Calculated properties

We ran vdW-DF3-opt2 on Ag2LiS3SeV (space group Cm, monoclinic) and found that its calculated direct gap Eg,dir is 0.608 eV. We ran HSE06 on Ba2SnSeS6 (space group Pmn21) and found that its calculated direct gap Eg,dir is 1.587 eV. We ran r2SCANh on C4H12P10S8 (space group P-1, triclinic) (at p = 2 GPa) and found that its calculated direct gap Eg,dir is 1.277 eV. We ran LDA on C5H3I2N (space group Fmm2) (-0.75% uniaxial strain along [100]) and found that its calculated direct gap Eg,dir is 3.442 eV. We ran GW (G₀W₀@r2SCAN) on Ga4B3As7 (space group R3m) (+1% biaxial strain in the (0001) plane) and found that its calculated direct gap Eg,dir is 0.881 eV. When Be3Cd5S7Te (space group Cm, monoclinic) (under uniaxial strain of -3% in the [010] direction) is calculated with HSE06, the calculated direct gap Eg,dir is 2.157 eV, the energy relative to the unstrained structure is 4.794 meV per atom and the uniaxial stress (tension positive) is -2.259 GPa. When Cs4TaV3N8 (space group P-4m2) (on the lattice of Cs4TaNb3N8) is calculated with PBEsol, the calculated direct gap Eg,dir is 0.650 eV. Measurements on GeO4Zn2 (R-3) find a band gap of 4.9 eV (300 K). When rhombohedral GeO4Zn2 is calculated with r2SCAN, the calculated direct gap Eg,dir is 2.730 eV. When a two-dimensional crystal of INZr (at the lattice parameters of UNI) is calculated with r2SCAN, the calculated direct gap Eg,dir is 1.863 eV. We ran vdW-DF on HgMg2Se4Zn (space group Cm, monoclinic) (under uniaxial strain of -2% in the [100] direction) and found that its calculated direct gap Eg,dir is 1.375 eV. When Bi2LiNbO6 (space group R3, rhombohedral) is calculated with HSE06, the calculated direct gap Eg,dir is 4.464 eV and the hole effective mass (harmonic mean over directions) is 2.362 m_0. When AlAs8GaIn6 (space group Amm2, orthorhombic) (at the lattice parameters of In6AlGaSb8) is calculated with B1WC, the calculated direct gap Eg,dir is 0.368 eV.